First-principles data

| Formula | Space group | Functional | Remark | Formation enthalpy [eV per atom] | experiment |
|---|---|---|---|---|---|
| ordered Ca0.25Sr0.75S | P4/mmm | PET-OMat-S (machine-learned potential) | - | -2.14 | - |
| half-Heusler LiCdAs | - | PET-OMAD-S (machine-learned potential) | - | -0.47 | - |
| TiAu2 | P4/nmm | r2SCAN+rVV10 | - | -0.33 | - |
| antiperovskite Sc3InN | Pm-3m | r2SCAN+rVV10 | - | -1.33 | - |
| K3RbAg2Sb2 | Pm | r2SCAN+D4 | doubtful: it includes the strain energy of another functional's geometry | -0.46 | - |
| Y4AsS3 | I4/mmm | PBEsol | - | -2.03 | - |
| ordered CdS0.2Te0.8 | Imm2 | r2SCAN | - | -0.60 | - |
| Nb2N | R-3m | SOGGA | - | -0.92 | Nb2N (hexagonal, P63/mmc): formation enthalpy -255.8 kJ/mol |
| NbMoIr2Al4 | P-4m2 | LDA | - | -0.40 | - |
| AuAg | Fd-3m | LDA | - | -0.04 | Ag0.5Au0.5 (alloy, Fm-3m): formation enthalpy -0.95 kcal/mol, or -0.0412 eV/atom (solid solution) |
| LaAlSn | P-6m2 | PET-OMat-S (machine-learned potential) | - | -0.60 | - |
| SrAgZnGa2 | I-4m2 | vdW-DF-cx | - | -0.40 | - |
| Cs4H4TeSSe2 | Cm | HSE06 | - | -0.77 | - |
| ordered InSb0.25As0.75 | Pm-3m | PBEsol | - | -0.01 | - |
| Y4AgAl3 | I4/mmm | LDA | - | -0.42 | - |
| Cu3Y3SeS5 | P31m | SOGGA | - | -1.07 | - |